Calculated properties

When gaseous IrCp(CO)(NCMe) (name: (acetonitrile)(carbonyl)(cyclopentadienyl)iridium) is calculated with G0W0@ωB97X-D3(BJ)//ωB97X-D3(BJ) (remark: not checked against measurements), the binding energy of occupied level 25 (counted from the highest, with levels of like energy grouped) is 33.7 eV.

When gaseous Sn(NEtMe)3 (name: tris(ethylmethylamido)tin) is calculated with G0W0@ωB97X-D3(BJ)//ωB97X-D3(BJ) (remark: not checked against measurements), the binding energy of occupied level 25 (counted from the highest, with levels of like energy grouped) is 23.7 eV and the binding energy of occupied level 26 (counted from the highest, with levels of like energy grouped) is 27.0 eV.

We ran G0W0@ωB97X-D3(BJ)//ωB97X-D3(BJ) on gaseous Mo(cod)(CO)3 (name: tricarbonyl(1,5-cyclooctadiene)molybdenum) (remark: not checked against measurements) and found that its binding energy of occupied level 25 (counted from the highest, with levels of like energy grouped) is 22.6 eV, its binding energy of occupied level 26 (counted from the highest, with levels of like energy grouped) is 24.8 eV, its binding energy of occupied level 27 (counted from the highest, with levels of like energy grouped) is 26.4 eV and its binding energy of occupied level 28 (counted from the highest, with levels of like energy grouped) is 33.3 eV.

We ran G0W0@ωB97X-D3(BJ)//ωB97X-D3(BJ) on gaseous Rh(thd)(CO)2 (name: dicarbonyl(2,2,6,6-tetramethyl-3,5-heptanedionato)rhodium) (remark: not checked against measurements) and found that its binding energy of occupied level 25 (counted from the highest, with levels of like energy grouped) is 16.3 eV, its binding energy of occupied level 26 (counted from the highest, with levels of like energy grouped) is 16.6 eV, its binding energy of occupied level 27 (counted from the highest, with levels of like energy grouped) is 16.7 eV, its binding energy of occupied level 28 (counted from the highest, with levels of like energy grouped) is 17.4 eV, its binding energy of occupied level 29 (counted from the highest, with levels of like energy grouped) is 17.6 eV and its binding energy of occupied level 30 (counted from the highest, with levels of like energy grouped) is 19.0 eV.